First-principles data

Stillinger-Weber (force field) gives Cd₄STe₃ [I4̄2m, No. 121] a modulus of rigidity (Hill average) of 23.46 GPa, a VRH-averaged elastic modulus E of 60.25 GPa, a single-crystal elastic constant C11 of 71.62 GPa, a single-crystal elastic constant C12 of 34.03 GPa, a single-crystal elastic constant C13 of 34.17 GPa and a single-crystal elastic constant C33 of 70.92 GPa. PET-OMat-S (machine-learned potential) gives InAl5P6 [P3m1] a modulus of rigidity (Hill average) of 42.79 GPa, a VRH-averaged elastic modulus E of 108.2 GPa, a single-crystal elastic constant C11 of 137.5 GPa, a single-crystal elastic constant C12 of 52.59 GPa, a single-crystal elastic constant C13 of 37.72 GPa and a single-crystal elastic constant C33 of 159.6 GPa. PET-OMat-S (machine-learned potential) predicts that Ba₅Se₄Te [Immm, No. 71] has a modulus of rigidity (Hill average) of 19.63 GPa, a VRH-averaged elastic modulus E of 49.23 GPa, a Voigt-Reuss-Hill Poisson ratio ν_VRH of 0.254, an isotropic aggregate VP of 3.508 km/s, a polycrystalline transverse sound velocity of 2.015 km/s and an elastic Debye temperature θD of 196.8 K. GGA-PBEsol gives Hg₃Cd₃Se₂S₄ [Cm, No. 8] a modulus of rigidity (Hill average) of 15.44 GPa, a VRH-averaged elastic modulus E of 42.48 GPa, a highest Γ-point phonon frequency of the simulation cell of 280.3 cm^-1, a Voigt-Reuss-Hill Poisson ratio ν_VRH of 0.376, an isotropic aggregate VP of 3.458 km/s and a polycrystalline transverse sound velocity of 1.543 km/s. PET-OMat-S+D3(BJ) (machine-learned potential) gives Cd2Be2S3Se [R3m] a modulus of rigidity (Hill average) of 24.84 GPa, a VRH-averaged elastic modulus E of 66.37 GPa, a single-crystal elastic constant C11 of 96.44 GPa, a single-crystal elastic constant C12 of 43.74 GPa, a single-crystal elastic constant C13 of 45.55 GPa and a single-crystal elastic constant C33 of 158.9 GPa. PET-OMat-S (machine-learned potential) gives Co₃IrZr₂ [R3̄m, No. 166] a modulus of rigidity (Hill average) of 82.65 GPa, a VRH-averaged elastic modulus E of 215.0 GPa, a single-crystal elastic constant C11 of 297.9 GPa, a single-crystal elastic constant C12 of 124.1 GPa, a single-crystal elastic constant C13 of 126.5 GPa and a single-crystal elastic constant C33 of 269.7 GPa. PBE0 gives Zn₂HgCdTe₂Se₂ [P2, No. 3] a modulus of rigidity (Hill average) of 20.10 GPa, a VRH-averaged elastic modulus E of 53.10 GPa, a highest Γ-point phonon frequency of the simulation cell of 187.5 cm^-1, a CdHgZn₂Se₄–CdHgZn₂Te₄ mixing energy (P4̄2m endmembers as reference) of 17.26 meV per atom, a Voigt-Reuss-Hill Poisson ratio ν_VRH of 0.321 and an isotropic aggregate VP of 3.520 km/s. PET-OMat-S (machine-learned potential) gives NiIrGe₂ [Pmc2₁, No. 26] a modulus of rigidity (Hill average) of 61.47 GPa, a VRH-averaged elastic modulus E of 162.2 GPa, a Voigt-Reuss-Hill Poisson ratio ν_VRH of 0.320, an isotropic aggregate VP of 4.572 km/s, a polycrystalline transverse sound velocity of 2.355 km/s and an elastic Debye temperature θD of 319.5 K. PET-OMat-S (machine-learned potential) predicts that CuRhZrSi₂ [I4̄m2, No. 119] has a modulus of rigidity (Hill average) of 61.95 GPa, a VRH-averaged elastic modulus E of 164.9 GPa, a single-crystal elastic constant C11 of 206.7 GPa, a single-crystal elastic constant C12 of 130.0 GPa, a single-crystal elastic constant C13 of 134.6 GPa and a single-crystal elastic constant C33 of 269.7 GPa. r²SCAN gives CdGePAs [I212121] a modulus of rigidity (Hill average) of 34.79 GPa, a VRH-averaged elastic modulus E of 89.10 GPa, a Voigt-Reuss-Hill Poisson ratio ν_VRH of 0.281, an isotropic aggregate VP of 4.744 km/s and a polycrystalline transverse sound velocity of 2.620 km/s. PET-MAD-S 1.6+D3(BJ) (machine-learned potential) gives Zn₃BeSeTe₃ [R3m, No. 160] a modulus of rigidity (Hill average) of 27.23 GPa, a VRH-averaged elastic modulus E of 69.80 GPa, a single-crystal elastic constant C11 of 89.44 GPa, a single-crystal elastic constant C12 of 36.82 GPa, a single-crystal elastic constant C13 of 29.01 GPa and a single-crystal elastic constant C33 of 111.7 GPa. MACE-MPA-0 (machine-learned potential) predicts that AlYN₂ [P3m1, No. 156] has a modulus of rigidity (Hill average) of 31.01 GPa, a VRH-averaged elastic modulus E of 85.90 GPa, a single-crystal elastic constant C11 of 175.5 GPa, a single-crystal elastic constant C12 of 85.25 GPa, a single-crystal elastic constant C13 of 97.16 GPa and a single-crystal elastic constant C33 of 221.8 GPa.